Computed values

CdO4Zn3 [Cm, No. 8] | PBEsol+D3(BJ) (remark: doubtful: the gap is so narrow that the bands may be inverted) | harmonic mean of the directional hole effective masses: 0.207 m0
Si2P2O [Cmc21] | PBEsol+D3 | harmonic mean of the directional hole effective masses: 0.870 m0